Q: What does transition-state theory on rev-vdW-DF2//r2SCAN+rVV10 give for MoCl5 adsorbed on a full inhibitor layer of pinacolborane (bound by HBpin + H* → BC6H12O2* + H2; 2.8 per nm²), less one molecule per cell, on amorphous SiO2 with 4.1 OH per nm² (1.45 nm² cell) (remark: not checked against measurements; one patch of a glass that a learned potential made; the slab has a lower form; with estimated vibrations)?
A: The Arrhenius E_des for intact molecular desorption at 400 °C is 0.52 eV, the log10 of the rate constant for non-dissociative desorption in s⁻¹ at 250 °C is 11.5 and the log10 of the rate constant for non-dissociative desorption in s⁻¹ at 400 °C is 12.7.